First-principles data

With r²SCAN+rVV10, we obtain for a single adsorbed iridium atom on (111)-oriented copper strained 1.5% in biaxial tension (remark: functionals disagree on its spin) a minimum adatom–Cu distance in the ground-state adsorption geometry of 2.33 Å, a had at the global-minimum site (zero at the clean surface's outermost atom) of 1.71 Å, a Bader charge in the most favourable adsorption site of -0.43 e and a Hirshfeld spin moment (absolute value) of the adsorbed atom at its global-minimum adsorption site of 1.05 μ_B.